Within ωB97M-V//ωB97X-D3(BJ), gaseous Ir(PH2)F5 (remark: spin-contaminated; a ground state's spin is unsure; a species has a lower, rearranged form; strong spin-orbit coupling is left out) is found to have an energy of the quartet relative to the doublet of 3.8 kJ/mol.